Computed values

- orthorhombic TiNi3 in Pmmn, orthorhombic: SevenNet-l3i5 (machine-learned potential) bulk modulus B 214 GPa
- orthorhombic Zr2BC in Cmcm, orthorhombic: PET-OMat-S (machine-learned potential) bulk modulus B 184 GPa
- Mn2CoMg in F-43m: SOGGA (remark: not the ground state) bulk modulus B 132 GPa
- CuNi2Sn in P4/mmm: PET-OMat-S (machine-learned potential) bulk modulus B 147 GPa
- rhombohedral Zr2Au2C in R-3m, rhombohedral, on the lattice of Ti2Au2C: MACE-MPA-0 (machine-learned potential) bulk modulus B 292 GPa
- rhombohedral Mg2Hf7O16 in R-3, rhombohedral: SevenNet-0 (machine-learned potential) bulk modulus B 173 GPa
- rhombohedral PbNiC2O6 in R-3m, rhombohedral: SevenNet-l3i5 (machine-learned potential) bulk modulus B 83 GPa
- hexagonal ZrNi2Hg3 in P6/mmm, hexagonal: PET-OMat-S (machine-learned potential) bulk modulus B 111 GPa
- LaIr2Ga2 in I4/mmm: SevenNet-l3i5 (machine-learned potential) bulk modulus B 124 GPa
- W4PdGaS8 in F-43m: r²SCAN bulk modulus B 129 GPa
- cubic VCrFe4 in F-43m, cubic: r²SCAN (remark: doubtful) bulk modulus B 146 GPa
- CO2 in P42/mnm, at 4 GPa: rev-vdW-DF2 bulk modulus B 31 GPa; vs expt.: CO2 (I, Pa-3): bulk modulus 6 GPa (high-pressure phase, zero-pressure value)